According to r²SCAN+rVV10, one Mn atom on defect-free freestanding single-layer 1H-WS2 (remark: this method missed its lab check) has a binding energy at the most stable site, relative to the free atom (positive = bound) of 0.63 eV, an energy at the penetration transition state, referenced to the free atom of 2.08 eV, an E_f at the lowest-energy site (μ_Mn = bulk Mn) of 2.83 eV and a formation energy of the pass-through transition state, referenced to bulk Mn of 5.53 eV.
At the PBEsol on rescaled r²SCAN geometries level, the Cl-H pair (Cl on Cu's site and interstitial H) in Cu (Fm-3m) (108-site supercell) (remark: not checked against measurements) shows a maximum binding energy among the configurations examined (attraction positive) of 0.041 eV.
At the r²SCAN level, the Ti-P pair (Ti on Al's site and P on Al's site) in Al (Fm-3m) (108-site supercell) (remark: this method missed its lab check on indium's pairs in Cu and Ag) shows a maximum binding energy among the configurations examined (attraction positive) of 0.179 eV.
According to RPBE on rescaled r²SCAN geometries, the substitutional Ti-Ti pair on Mo sites in molybdenum (Mo) (Im-3m, #229) (108-site supercell) (remark: the same calculation in r2SCAN missed its lab check on indium's pairs in Cu and Ag) has a maximum binding energy among the configurations examined (attraction positive) of -0.019 eV.
According to RPBE-D3(0) on r²SCAN+rVV10 geometries, one N atom on free-standing pristine hexagonal bilayer SiO2 (remark: barely checked against measurements; a lower state that displaces an atom of the sheet isn't counted) has a binding energy at the most stable site (relative to the free atom, positive if bound) of 0.13 eV and an energy relative to ½ N2 (at its deepest site) of 4.91 eV.
At the r²SCAN+rVV10 level, one Cs atom on suspended single-layer 1H-WSe2 with two vertically aligned Se vacancies, one per face (remark: this method missed its lab check) shows a binding energy at the most stable site, relative to the free atom (positive = bound) of 2.67 eV, an energy at the penetration transition state, referenced to the free atom of 3.69 eV, an E_f at the lowest-energy site (μ_Cs = bulk Cs) of -1.89 eV, a formation energy of the pass-through transition state, referenced to bulk Cs of 4.47 eV, a ΔE at the most stable site, relative to an adatom on the defect-free sheet of -1.21 eV and a transition-state energy of through-layer migration, adatom on the pristine layer as reference of 5.15 eV.
According to RPBE on r²SCAN+rVV10 geometries, single Sb atom on freestanding monolayer 1H-MoS2 with one Mo and three adjacent S atoms removed from the upper face (remark: the same calculation in r2SCAN+rVV10 missed its lab check) has a binding energy at the most stable site, relative to the free atom (positive = bound) of 1.81 eV, an energy at the penetration transition state, referenced to the free atom of -0.79 eV, a ΔE at the most stable site, relative to an adatom on the defect-free sheet of -2.01 eV and a transition-state energy of through-layer migration, adatom on the pristine layer as reference of -0.99 eV.
According to RPBE on r²SCAN+rVV10 geometries, single In atom on freestanding 1H-WSe2 monolayer with two adjacent Se column vacancies (four Se atoms missing) (remark: the same calculation in r2SCAN+rVV10 missed its lab check) has a binding energy at the most stable site, relative to the free atom (positive = bound) of 1.70 eV and a ΔE at the most stable site, relative to an adatom on the defect-free sheet of -1.60 eV.
At the rev-vdW-DF2 on r²SCAN+rVV10 geometries level, Ag on free-standing graphene with an O_4 divacancy (O substituting rim carbons) (remark: the same calculation in r2SCAN+rVV10 missed its lab check) shows a binding energy at the most stable site, relative to the free atom (positive = bound) of 0.15 eV, an energy at the penetration transition state, referenced to the free atom of 1.88 eV, a ΔE at the most stable site, relative to an adatom on the defect-free sheet of 0.02 eV and a transition-state energy of through-layer migration, adatom on the pristine layer as reference of 2.04 eV.
At the RPBE on r²SCAN+rVV10 geometries level, one silver atom on an unsupported 1H-phase MoS2 monolayer with one sulfur vacancy on the upper side (remark: the same calculation in r2SCAN+rVV10 missed its lab check) shows a binding energy at the most stable site, relative to the free atom (positive = bound) of 1.47 eV, an energy at the penetration transition state, referenced to the free atom of 4.93 eV, a ΔE at the most stable site, relative to an adatom on the defect-free sheet of -1.31 eV and a transition-state energy of through-layer migration, adatom on the pristine layer as reference of 5.09 eV.
According to RPBE on r²SCAN+rVV10 geometries, Sb adatom on porous free-standing graphene lacking one six-atom ring, with 6 in-plane O atoms taking the place of the rim atoms (remark: the same calculation in r2SCAN+rVV10 missed its lab check) has a binding energy at the most stable site, relative to the free atom (positive = bound) of -0.10 eV, an energy at the penetration transition state, referenced to the free atom of 1.45 eV, a ΔE at the most stable site, relative to an adatom on the defect-free sheet of 0.01 eV and a transition-state energy of through-layer migration, adatom on the pristine layer as reference of 1.36 eV.
At the r²SCAN+rVV10 level, single Na atom on freestanding 1T-PtS2 monolayer with two S vacancies at nearest sites on opposite faces (remark: this method missed its lab check; the empty opening is metastable) shows a binding energy at the most stable site, relative to the free atom (positive = bound) of 2.92 eV, an energy at the penetration transition state, referenced to the free atom of -0.38 eV, an E_f at the lowest-energy site (μ_Na = bulk Na) of -1.79 eV, a formation energy of the pass-through transition state, referenced to bulk Na of 0.75 eV, a ΔE at the most stable site, relative to an adatom on the defect-free sheet of -1.01 eV and a transition-state energy of through-layer migration, adatom on the pristine layer as reference of 1.53 eV.
According to r²SCAN+rVV10, one titanium atom on an unsupported 1H-phase WS2 monolayer with one sulfur vacancy on the upper side (remark: this method missed its lab check) has a binding energy at the most stable site, relative to the free atom (positive = bound) of 4.84 eV, an energy at the penetration transition state, referenced to the free atom of 0.11 eV, an E_f at the lowest-energy site (μ_Ti = bulk Ti) of 0.04 eV, a formation energy of the pass-through transition state, referenced to bulk Ti of 4.98 eV, a ΔE at the most stable site, relative to an adatom on the defect-free sheet of -2.96 eV and a transition-state energy of through-layer migration, adatom on the pristine layer as reference of 1.98 eV.
At the rev-vdW-DF2 on r²SCAN+rVV10 geometries level, one N atom on free-standing monolayer h-BN with a single B vacancy (remark: barely checked against measurements) shows a binding energy at the most stable site (relative to the free atom, positive if bound) of 8.89 eV, an energy relative to ½ N2 (at its deepest site) of -3.77 eV and an energy relative to an adatom on the pristine sheet (at its deepest site) of -8.37 eV.
At the RPBE on r²SCAN+rVV10 geometries level, one Sr atom on free-standing monolayer 1H-MoS2 with a vacancy of one Mo and all its six S neighbours (remark: the same calculation in r2SCAN+rVV10 missed its lab check; the empty opening is metastable) shows a binding energy at the most stable site, relative to the free atom (positive = bound) of 4.61 eV, an energy at the penetration transition state, referenced to the free atom of -3.30 eV, a ΔE at the most stable site, relative to an adatom on the defect-free sheet of -4.07 eV and a transition-state energy of through-layer migration, adatom on the pristine layer as reference of -2.76 eV.
At the HSE06+rVV10 on r²SCAN+rVV10 geometries level, single Cu atom on freestanding pristine monolayer SnS2 in the 1T phase (remark: the same calculation in r2SCAN+rVV10 missed its lab check) shows a binding energy at the most stable site, relative to the free atom (positive = bound) of 2.54 eV and an energy at the penetration transition state, referenced to the free atom of -0.44 eV.